aqueous oxidation of the SiF-Si back bond at a corner site of an H-capped Si10 cluster modelling silicon (111), by H2O2 with HCl, +3 explicit H2O, [preassociated etchant] = 1 M, stepwise oxidation
functional: ωB97M-V/C-PCM//B3LYP-D4
remark: this method missed its lab check; in ωB97M-V/SMD it lies below a neighboring minimum, so is no barrier from that side
G_rel of the Si–O bond-forming, H-transfer transition state TS1 (25 °C, zero at separated reactants): 103.5 kJ/mol

Pca21 ZrO2 with N replacing 3.12% of the anions and H replacing 3.12% of the anions, Zr32O60N2H2 simulation cell under stress-free conditions, homogeneous 180° switching through the Pbcm structure with oxygen crossing the metal-atom planes
functional: r²SCAN+rVV10
remark: not checked against measurements
polarization switching barrier: 135.4 meV per formula unit
end-point energy difference of the switching path (final minus initial) at fixed dopant arrangement: 12.9 meV per formula unit
Ps along c (ΔP/2): 65.8 μC/cm2

the first transition state in the aqueous oxidation of the Si-H bond of SiH2(OH)-H by H2O2, 3 further explicit waters, etchant at 1 mol/L, multistep oxidation; at this point: Si-O forms and 2 H transfers
functional: ωB97M-V/SMD//B3LYP-D4
Wiberg bond index of the Si–H bond to the leaving group: 0.88
IAO charge on the central Si atom: 1.01 e
IAO partial charge of the leaving hydrogen atom: -0.23 e
Wiberg bond order of the Si–O bond being formed: 0.42

the reaction CH3F* → CH3* + F* on Pt(111)
functional: RPBE//rev-vdW-DF2
remark: not checked against measurements
ΔE_rxn (species adsorbed separately): 0.30 eV

Ti2AlN in No. 194, cadmium incorporated on the aluminum sublattice (Cd_Al)
functional: DFT (r2SCAN)
remark: not checked against measurements
solution energy of Cd relative to bulk Cd and bulk Al: 1.01 eV

HfZrO4 in P-1, P on O's site, an ordered alloy, on the 2i site with 1 Hf + 2 Zr + 1 O neighbours at a mean 2.20 Å
functional: r²SCAN with HSE06 band edges
remark: an unsure finite-size correction; the host's gap may be too narrow; this method missed its lab check
E(5+/7+) - E_VBM: 1.84 eV
E_CBM - E(5+/7+): 3.54 eV

reaction Si2H6* → 2 SiH3* on Ni/Si-terminated NiSi(010) (axes b < a < c)
functional: optB88-vdW//rev-vdW-DF2
remark: the same calculation in rev-vdW-DF2 missed its lab check; an adsorbate has partly split
activation energy (Ea) relative to the adsorbed reactant state: 0.41 eV

hafnium silicate (HfSiO4) in No. 141, interstitial hydrogen atom adjacent to yttrium incorporated on the hafnium sublattice (H_i–Y_Hf), charge state +1, total spin 1/2, approximate point group C1
functional: PBEsol on HSE06 geometries
spin population summed over all H atoms: 0.00 electrons
spin population summed over all Hf atoms: -0.02 electrons
spin population summed over all O atoms: 1.03 electrons
spin population summed over all Si atoms: -0.01 electrons
spin population summed over all Y atoms: 0.00 electrons

indium gallium zinc oxide (ZnInGaO4) in No. 160, interstitial boron atom (B_i), ordered structure, charge state +3, phonon-carrier scattering neglected, defect concentration 1×10²⁰ cm⁻³, directionally averaged
functional: PBEsol (partly with r²SCAN force constants) + T-matrix and Boltzmann transport
remark: the same calculation in r2SCAN missed its lab check on dopants that give free carriers; the defect's scattering is probably a little low; the real, disordered material conducts heat much less well; probably a little high, from the phonon mesh
relative lowering of the 300 K lattice thermal conductivity: 44 %
300 K thermal resistivity rise due to defects: 34 m K/kW

gallium nitride (GaN), nitrogen vacancy adjacent to zinc incorporated on the gallium sublattice (V_N–Zn_Ga), lowest-energy structure taken separately for each charge
functional: DD-r²SCAN
remark: not checked against measurements
minimum principal component of the elastic dipole tensor, charge state +2, Fermi level at the valence band maximum (positive for expansion): 9.4 eV
intermediate principal component of the defect elastic dipole in charge state +2, Fermi energy at the valence-band maximum, positive for a defect that expands the host: 15.1 eV
P1 in the +2 charge state for EF = Ev (elastic dipole principal values ordered P1 ≥ P2 ≥ P3, positive for dilatation of the crystal): 16.8 eV

amorphous In-Zn mixed oxide with a molar In-to-Zn ratio of 1:5, O atom (bonded to 4 Zn; 2.88 Å from the defect) at two interstitial H from a split H2 (charge 0; as one H on metal and a hydroxyl; the metals nearest to either H are Zn at 1.6 Å, Zn at 2.4 Å, Zn at 2.5 Å, In at 2.6 Å and In at 2.7 Å)
functional: LAK on r²SCAN geometries
remark: such values missed their lab check; a learned potential made the glass; includes a lasting rearrangement of the glass
¹⁷O QCC (C_Q): -1.50 MHz

non-crystalline GeSe, reaction Ge-Se + H2 → Ge-H + H-Se of one molecule with one Ge-Se bond, a 2.4 Å bond chosen as representative, in a 96° Ge–Se–Ge bridge, with 2 Se and 2 Ge on the attacked Ge and 2 Ge on the leaving Se
functional: PBE0-D3(BJ) on r²SCAN+rVV10 geometries
remark: the same calculation in r2SCAN+rVV10 missed its lab check on reaction energies; a learned potential made the glass
ΔrE relative to the infinitely separated molecule and glass, negative if exoergic: 1.14 eV

a-Si3N4 surface at coverages of 4.3 nm⁻² for NH2 and 4.3 nm⁻² for NH, etch step (*N)3Si(OH) + H2O(g) + H2O(g) → (*N)2Si(OH)2 + *NH + H2O(g) (H2O breaking the Si-N back bond, with a second H2O as the proton's relay), Si site, starting coordination 1 O (1.65 Å) + 3 N (1.74, 1.75, 1.77 Å), rupture of the 1.75 Å bond, lateral cell area 1.16 nm²
functional: rev-vdW-DF2//r²SCAN+rVV10
remark: not checked against measurements; its edge-sharing tetrahedra may be unusually reactive; one patch of a glass that a learned potential made; one site of one small amorphous model; the surface is metastable, as it has a lower form
net energy change from isolated reactants to isolated products: -0.56 eV
reaction energy ΔEr (free reactants to adsorbed products, desorption excluded): -1.01 eV
energy required to desorb the volatile reaction product: 0.45 eV

alpha-alumina, interstitial copper atom adjacent to zinc incorporated on the aluminum sublattice (Cu_i–Zn_Al), charge state +1, total spin 1/2, approximate point group C1
functional: DD-PBE0 on HSE06 geometries
spin population summed over all Al atoms: 0.00 electrons
spin population summed over all Cu atoms: 0.74 electrons
spin population summed over all O atoms: 0.26 electrons
spin population summed over all Zn atoms: 0.00 electrons

ZnSe (F-43m) with a substitutional bromine concentration of 1.4×10²¹ cm⁻³ (6.25% of the selenium sublattice), periodic dopants in charge state q = 0, undoped lattice parameters from r2SCAN, w/o SOC
functional: DFT (r2SCAN)
remark: not checked against measurements
shift of the valence band maximum on doping, referenced to the host atomic cores: -0.117 eV
spectral weight retained by the valence band edge: 95 %
Br character at the top of the valence band: 1.7 %
energy shift of the bottom of the conduction band on doping, with the cores of the host atoms lined up: -0.118 eV
spectral weight PKm(k) of the conduction band edge state: 99 %
Br contribution to the conduction band minimum: 2.1 %

amorphous Ga-Zn mixed oxide with a molar Ga-to-Zn ratio of 2:1, O atom (bonded to 3 Ga; 2.54 Å from the defect) at an O vacancy holding two H (charge 0; as two H on metals; the missing O was bonded to 2 Ga and 2 Zn; nearest metals Zn at 1.7 Å, Ga at 2.0 Å, Ga at 2.2 Å, Zn at 2.4 Å and Zn at 3.5 Å)
functional: DFT (r2SCAN)
remark: such values missed their lab check; a learned potential made the glass
¹⁷O QCC (C_Q): 5.72 MHz
EFG tensor asymmetry: 0.46

HfN in Fm-3m, In on N's site, rich limits set by the pure elements or spontaneous vacancies, ignoring other compounds
functional: DFT (r2SCAN)
remark: not checked against measurements
heat of solution of bulk indium at the Hf-rich limit: 7.90 eV
heat of solution of bulk indium at the N-rich limit: 8.79 eV

the aqueous equilibrium [Hf(OH)6]²⁻ + C6H6O3 ⇌ [Hf(C6H5O3)(OH)5]²⁻ + H2O, ligand, in any protonation state: maltolate
functional: PBE0-D3(BJ)/SMD//B3LYP-D4 with 12 explicit outer waters
remark: not checked against measurements, and ωB97M-V/SMD's mean absolute error on binding constants is 2.5 log units; a structure keeps a stray imaginary mode
log_10 K (25 °C): 5.5

Si–O cleavage reaction Si(CH3)2(OH)–OSi(OH)3 + HF + HCl in water (cluster model of low-k OSG), associative reaction path, 1 M etchant as a preformed complex, 3 added explicit waters
functional: ωB97M-V/SMD//B3LYP-D4
remark: this method missed its lab check
gas-phase electronic contribution to the activation free energy at 25 °C: -41.5 kJ/mol
contribution of implicit solvation to the free energy of activation at 25 °C: 29.1 kJ/mol
ZPE part of the Gibbs barrier (25 °C): 8.3 kJ/mol
thermal enthalpy term ΔH‡_therm of the Gibbs energy of activation at 25 °C: -0.7 kJ/mol
−TΔS‡ at 25 °C: 58.3 kJ/mol

the reaction CH3CHCHC* → CH3CCHC* + H* on Co/Si-terminated CoSi2(110)
functional: r²SCAN+rVV10//rev-vdW-DF2
remark: not checked against measurements
ΔE_rxn (species adsorbed separately): 0.12 eV

clean monoclinic HfO2(001), ordered monolayer of the thiol C11H22S (R-SH → RS* + H*, R = undec-10-enyl, H* on a surface anion), 2.53 molecules/nm², 2 per cell
functional: rev-vdW-DF2
remark: this kind of calculation missed its lab check; such changes were mostly too negative; the surface may rebuild to a lower form; includes a rearrangement of the surface
change in work function after coating, taken as the vacuum-level step with band bending neglected: -0.48 eV

near-interface Si dangling bond with three C back-bonds at nitrided SiO2 on polar-face 4H-SiC, 0.7 Å into the 4H-SiC from interface 1, the Si face, (0001), of 4H-SiC against nitrided SiO2, total charge 0, reaction: Si-H + NH3 → Si-NH2 + H2
functional: hybrid DFT (HSE06)
remark: one path at one site in one model; an end point may not be fully relaxed; the path dips below its start; not checked against measurements
forward reaction barrier: 0.55 eV
EFS − EIS: 0.34 eV

hexagonal lanthanum oxide, oxygen interstitial adjacent to germanium incorporated on the lanthanum sublattice (O_i–Ge_La), charge -1, on the O site with 4 La at 2.37 to 2.45 Å, atom: O with 1 Ge at 1.80 Å and 3 La at 2.55 to 2.67 Å, 1.8 Å from the defect
functional: PBEsol ΔSCF on r²SCAN geometries
remark: such values missed their lab check
O 1s XPS chemical shift vs. the equivalent site in the defect-free crystal: 0.80 eV
O 1s XPS chemical shift vs. the mean of all oxygen sites in the defect-free crystal: 0.93 eV

amorphous oxide with a metal composition of In:Ga:Zn = 1:4:1, O atom (bonded to 2 Ga and 1 Zn at 1.87 to 2.04 Å), quenched structure 5, no defects
functional: r²SCAN with semicore states
remark: such values missed their lab check; a learned potential made the glass
¹⁷O QCC (C_Q): -3.41 MHz

pristine tungsten (110) substrate, surface W atom (bonded to H and 10 W, and to Si of the adsorbate; level with the adsorbate-free surface's top heavy atom; one of 2 alike) beside intact adsorbed SiH2I2, adsorbate coverage of 0.88 per nm²
functional: RPBE ΔSCF on r²SCAN+rVV10 geometries
remark: its lab check passed, but had no case like this; at best metastable, as a reacted form is lower
EB(W 4f7/2) (EF = 0, calibrated to one experimental line): 31.07 eV
W 4f7/2 chemical shift referenced to the substrate's own W 4f7/2 line: -0.32 eV

the reactant complex of the gas-phase protolysis MoO(OH)2Cl2 + H2O → MoO(OH)3Cl + HCl, singlet
functional: ωB97X-D3(BJ)
r_H–Cl (bond formed during the reaction): 2.69 angstrom
Mayer bond order (MBO) of the H–Cl bond created during the reaction: 0.00

orthorhombic Hf0.5Zr0.5O2(100) on amorphous SiO2, O atom (bonded to 1 Si at 1.61 Å and 1 Zr at 2.04 Å with an angle of 104°; 4.4 Å from the defect's centre; 0.3 Å into the amorphous SiO2 from the interface) at an O vacancy with 2 Al in place of Zr and Hf beside it (charge -2; 0.8 Å into the orthorhombic Hf0.5Zr0.5O2 from the interface) in a stack
functional: HSE06 ΔSCF
remark: atoms' shifts narrowly missed their lab check; one small model of the interface; the alloy is an ordered stand-in; includes a wider rearrangement of the stack; atoms move off their sites
O 1s BE shift vs. the same atom without the defect: -1.42 eV

zinc oxide (ZnO), rhodium incorporated on the zinc sublattice (Rh_Zn), charge state 0, 3 unpaired spins
functional: DFT (r2SCAN)
interatomic separation r(Rh-O) for the 3 O atoms closest to Rh: 2.13 angstrom
force constant k of the Rh–O stretch (3 nearest O atoms): 5.9 eV/Å²
Rh–O distance (4th nearest O atom): 2.15 angstrom
k_stretch(Rh–O) for the 4th nearest O: 5.3 eV/Å²

initially bare GaAs(110), after adsorbing 2.2 O per nm², 1.35 nm² cell
functional: HSE06//r²SCAN+rVV10
remark: a rebuilt layer, which a real surface needn't reach; r2SCAN+rVV10 missed its lab check on level shifts
modification-induced vacuum level shift, measured against the potential deep inside the slab: -0.15 eV

amorphous In-Ga-Zn oxide (In:Ga:Zn = 3:2:1), H atom (neighbours Ga at 1.63 Å (which has 3 O), Zn at 1.83 Å (4 O); nearest O at 2.59 and 2.61 Å) at an O vacancy holding one H (charge -1; as H on metal; the missing O was bonded to 1 In, 1 Ga and 1 Zn; nearest metals Zn at 1.9 Å, Ga at 1.9 Å, In at 2.2 Å, Ga at 3.2 Å and In at 3.7 Å)
functional: HSE06 on r²SCAN geometries
remark: such values missed their lab check, which had only other elements; a learned potential made the glass; metals trap two of the electrons, and in HSE06 such forms are almost never as stable as charge +1
²H NMR quadrupolar coupling parameter C_Q: 0.077 MHz
EFG tensor asymmetry: 0.12

the third intermediate in the aqueous oxidation of the Cd-Te bond of Cd(OH)(H2O)2-TeH (a cluster model of CdTe) by Br2, 3 further explicit waters, etchant at 1 mol/L, multistep oxidation; at this point: with the bond whole and no new group other than water on the metal after the oxidant has split
functional: B3LYP-D4/C-PCM
distance between the central Cd and the leaving Te: 2.873 angstrom

carbon (C) in No. 227, interstitial hydrogen atom adjacent to substitutional nitrogen (H_i–N_C), charge +1, C3v symmetry, local vibrational mode: the only one, mainly a stretch of N-H
functional: HSE06 at r²SCAN's lattice
remark: rough, as the stretch pulls hard on its neighbours
harmonic wavenumber ν̃: 2660 cm^-1